First-principles data

According to DFT (LDA), Ti<sub>6</sub>Ru<sub>5</sub>Ir intermetallic (#71) has a density of states within about 0.4 eV of the Fermi energy of 0.541 states/eV per atom.

At the DFT-HSE06 level, Ga substituting for Al in τ-MnAl (P4/mmm) (1 in 16) shows a density of states within about 0.4 eV of the Fermi energy of 0.397 states/eV per atom, a spin polarisation near the Fermi level of -38.13 %, a total spin magnetic moment of the cell of 58.53 μ_B and a maximum local spin moment of 3.949 μ_B.

According to DFT-PBEsol, the niobium sulfide NbS<sub>2</sub> (#136) has a density of states within about 0.4 eV of the Fermi energy of 0.542 states/eV per atom.

According to r2SCAN+rVV10, Sn4Te5 (P-3m1) has a density of states within about 0.4 eV of the Fermi energy of 0.455 states/eV per atom.

At the DFT-HSE06 level, the hafnium niobium aluminum carbide HfNb<sub>2</sub>AlC<sub>2</sub> (#194) shows a density of states within about 0.4 eV of the Fermi energy of 0.250 states/eV per atom.

According to DFT-HSE06, Zn substituting for Fe in Sr3CaFe4O12 (P4/mmm) (1 in 8) has a density of states within about 0.4 eV of the Fermi energy of 0.059 states/eV per atom, a spin polarisation near the Fermi level of 92.49 %, a total spin magnetic moment of the cell of 26 μ_B and a maximum local spin moment of 3.617 μ_B.

According to DFT-HSE06, a neutral Pt vacancy (site 2 of 3) in BaPt3 (C2/m) (36-atom cell) has a density of states within about 0.4 eV of the Fermi energy of 0.414 states/eV per atom.

At the HISS level, a neutral Si interstitial in RhSi2 (Cmce) (48-atom cell) shows a density of states within about 0.4 eV of the Fermi energy of 0.195 states/eV per atom.

At the DFT-r2SCAN level, neutral antisite zirconium on the zinc sublattice (ZrZn) in Zr<sub>2</sub>AgZn<sub>6</sub> intermetallic (#191) (calculated in a cell of 27 atoms) shows a density of states within about 0.4 eV of the Fermi energy of 0.505 states/eV per atom.

According to DFT-HSE06, iridium substituting for rhodium (IrRh) in Hf<sub>3</sub>Rh<sub>2</sub>Co intermetallic (#123) (with 25% iridium) has a density of states within about 0.4 eV of the Fermi energy of 0.482 states/eV per atom, a spin polarisation near the Fermi level of 13.81 %, a total spin magnetic moment of the cell of 4.038 μ_B and a maximum local spin moment of 1.836 μ_B.

At the DFT-PBEsol level, neutral antisite magnesium on the indium sublattice (MgIn) (3-fold site) in Mg<sub>2</sub>La<sub>3</sub>In<sub>4</sub> intermetallic (#12) (calculated in a cell of 36 atoms) shows a density of states within about 0.4 eV of the Fermi energy of 0.717 states/eV per atom.

At the DFT-PBEsol level, neutral boron at an interstitial site (B<sub>i</sub>) in Y<sub>3</sub>VPd<sub>12</sub> intermetallic (#123) (calculated in a cell of 32 atoms) shows a density of states within about 0.4 eV of the Fermi energy of 0.363 states/eV per atom, a spin polarisation near the Fermi level of 35.90 %, a total spin magnetic moment of the cell of 0.968 μ_B and a maximum local spin moment of 0.629 μ_B.